Calculations on the gas-phase reaction BiH3 → BiH + H2 with r2SCAN-D4//PBE0-D3(BJ) (remark: not checked against measurements; the products need a change of spin) yield a single-step enthalpy barrier at 298 K of 104.0 kJ/mol. With ωB97M(2)//PBE0-D3(BJ), we obtain for the gas-phase reaction PH3 + H2O → PH2(OH) + H2 (remark: not checked against measurements; the barrier from the reactants' complex may be much higher) a Δ‡H (one step, 298 K, from separated reactants) of 280.0 kJ/mol.